{"formula": "BaScPuO₆", "sg": "P-31c, #163", "xc": "r2SCAN+U", "depth of the other spin channel's band edge below the valence band maximum [eV]": 0.07, "opposite-spin conduction band edge above the CBM [eV]": 0.22}
{"formula": "AuPaCl₆", "sg": "P-1, #2", "xc": "r2SCAN+rVV10", "formation energy per atom [eV per atom]": -1.67}
{"formula": "Y₂MgNi₃Ge₄", "sg": "P-4m2, #115", "xc": "r2SCAN meta-GGA", "bare plasma frequency ω_pl [eV]": 4.48, "√⟨v_F²⟩ [×10⁵ m/s]": 6.00, "ρλ [×10⁻¹⁶ Ω m²]": 15.1, "lowest plasma frequency ω_p [eV]": 2.95, "maximum plasma energy ħω_p [eV]": 5.07, "ρλ product along the best axis [×10⁻¹⁶ Ω m²]": 11.8}
{"formula": "Sc₄RhPt₂Zn", "sg": "R-3m, #166", "xc": "r2SCAN meta-GGA", "wavelength at the reflectance minimum [nm]": 430, "R_min at the reflectivity dip [%]": 26}
{"formula": "Sr₄CoTiO₈", "sg": "Cmmm, #65", "xc": "r2SCAN+U", "effective mass of holes in the b direction [m_e]": 1.7, "effective hole mass parallel to a [m_e]": 2.7, "effective hole mass along the crystallographic c axis [m_e]": 6.2}
{"formula": "low-temperature 2H-barium manganite", "xc": "r2SCAN+U", "number of 5p electrons per barium atom in filled states": 5.9, "occupied Ba 5p band center relative to the valence band maximum [eV]": -10.52, "number of 3d electrons per manganese atom in filled states": 4.8, "occupied Mn 3d band center relative to the valence band maximum [eV]": -3.45, "number of 2p electrons per oxygen atom in filled states": 5.1, "occupied O 2p band center relative to the valence band maximum [eV]": -2.05}
{"formula": "Li₈PuO₆", "sg": "R-3, #148", "xc": "r2SCAN meta-GGA", "magnetic polarization J [T]": 0.33}
{"formula": "K2Cd2Te2S", "sg": "C2/m", "xc": "r2SCAN+rVV10", "formation energy relative to the convex hull [meV/atom]": 4, "cohesive energy per atom [eV per atom]": 2.75, "density [g/cm^3]": 4.31, "heat of formation with spin-orbit effects included [eV per atom]": -0.949}
{"formula": "BaV2As2", "sg": "I4/mmm", "xc": "r2SCAN meta-GGA", "bare plasma frequency ω_pl [eV]": 2.72, "√⟨v_F²⟩ [×10⁵ m/s]": 3.96, "ρλ [×10⁻¹⁶ Ω m²]": 27.2, "lowest plasma frequency ω_p [eV]": 1.85, "maximum plasma energy ħω_p [eV]": 3.06, "ρλ product along the best axis [×10⁻¹⁶ Ω m²]": 21.1}
{"formula": "RbGeBr3", "sg": "Pna21", "xc": "r2SCAN+rVV10", "mean Rb Bader volume [Å3]": 29.1, "mean Ge Bader volume [Å3]": 19.1, "mean Br Bader volume [Å3]": 39.9}
{"formula": "Li₄RhSbO₆", "sg": "C2, #5", "xc": "r2SCAN meta-GGA", "valence-band separation E_v1 − E_v2 [eV]": 0.03}
{"formula": "MgMn₆O₁₂", "sg": "Cc, #9", "xc": "r2SCAN+U", "B_0 [GPa]": 127}